r²SCAN run on diffusion of the interstitial N along the Σ3 (111)[1-10] symmetric tilt grain boundary in CsCl-type IrAl (remark: not checked against measurements) finished: segregation energy relative to the same defect in bulk IrAl (negative = favourable) = -2.53 eV